Calculated properties

Crystal, Case, Theory, Remark, Result
InP (F-43m) with B on 1.56% of the In sites (3.1×10²⁰ cm⁻³), "periodic array of neutral dopants, at the undoped r2SCAN+rVV10 lattice, no spin-orbit coupling", LAK on r²SCAN geometries, not checked against measurements, doping-induced energy shift of the bottom level of the split CB edge manifold -0.119 eV; spectral weight of the lowest sublevel of the split CBM 86 %; doping-induced energy shift of the second level from the bottom of the split CB edge manifold 0.449 eV; spectral weight carried by the second-lowest level arising from the conduction-band-edge splitting 12 %
"heavily tin-doped AlN (P63mc, 6.25% of the aluminum replaced, 3.0×10²¹ dopant atoms/cm³)", "periodically doped with neutral impurities, r2SCAN cell parameters from before doping, excluding SOC", r2SCAN meta-GGA, not checked against measurements; its carriers are neither clearly free nor bound; the conduction band edge is ill-defined, "shift of the lowest majority-spin component of the split CBM relative to the undoped CBM -1.775 eV; spectral weight (lowest level of the split CB edge, majority spin) 43 %; change in energy on doping of the second-lowest component of the split majority-spin conduction band edge 0.335 eV; majority-spin spectral weight of the second-lowest level of the split bottom of the conduction band 45 %"
Mn-doped 2H-WSe2 (P63/mmc) with 4.17% of W sites substituted (6.7×10²⁰ cm⁻³), "bulk, supercell with neutral dopants, fixed undoped r2SCAN+rVV10 lattice, Wyckoff site symmetry mm2, spin-orbit coupling omitted", r²SCAN on r²SCAN+rVV10 geometries, "not checked against measurements; another form is close in energy, and other methods may prefer it", "shift of the lowest majority-spin component of the split CBM relative to the undoped CBM 0.011 eV; spectral weight (lowest level of the split CB edge, majority spin) 45 %; change in energy on doping of the second-lowest component of the split majority-spin conduction band edge 0.075 eV; majority-spin spectral weight of the second-lowest level of the split bottom of the conduction band 12 %; change on doping of the energy of the third-lowest level split off the conduction band edge, majority-spin channel 0.132 eV; share of spectral weight in the third-lowest sublevel of the split CBM, majority spin 10 %"
"zirconium-doped cubic SrTiO3 (space group Pm-3m), 6.25% Ti-site substitution, 1.0×10²¹ cm⁻³", "periodically doped with neutral impurities, r2SCAN cell parameters from before doping, excluding SOC", HSE06 on r²SCAN geometries, not checked against measurements; forms that distort the whole host were lower, doping-induced energy shift of the bottom level of the split CB edge manifold 0.045 eV; spectral weight of the lowest sublevel of the split CBM 90 %; doping-induced energy shift of the second level from the bottom of the split CB edge manifold 0.290 eV; spectral weight carried by the second-lowest level arising from the conduction-band-edge splitting 9 %
Sb-site-doped GaSb (F-43m) with 5.5×10²⁰ O atoms per cm³ (3.12% of that sublattice), "neutral dopants repeated periodically, r2SCAN-rVV10 lattice constants of the undoped host, site symmetry 3m, SOC neglected", TASK on r²SCAN geometries, "not checked against measurements; another form is close in energy, and other methods may prefer it; its carriers are neither clearly free nor bound; the conduction band edge is ill-defined", doping-induced energy shift of the bottom level of the split CB edge manifold -0.938 eV; spectral weight of the lowest sublevel of the split CBM 33 %; doping-induced energy shift of the second level from the bottom of the split CB edge manifold 0.105 eV; spectral weight carried by the second-lowest level arising from the conduction-band-edge splitting 37 %; doping-induced shift of the third-lowest sublevel of the split conduction band edge 0.170 eV; spectral weight of the third-lowest split conduction-band-edge level 13 %
GaP (F-43m) with Ge on 3.12% of the Ga sites (7.7×10²⁰ cm⁻³), "periodic array of neutral dopants, at the undoped r2SCAN lattice, no spin-orbit coupling", TASK on r²SCAN geometries, not checked against measurements; its carriers are neither clearly free nor bound; the conduction band edge is ill-defined, "doping-induced shift of the lowest level of the split conduction band edge (minority spin) -0.157 eV; spectral weight of the lowest level of the split conduction band edge (minority spin) 49 %; energy of the second-lowest minority-spin CBM-derived level relative to the undoped CBM 0.032 eV; CBM spectral weight in the second lowest of its split levels (minority spin) 38 %; doping-induced shift of the third-lowest level into which the conduction band edge splits, minority spin 0.225 eV; spectral weight of the third-lowest CBM-derived level (minority spin) 10 %"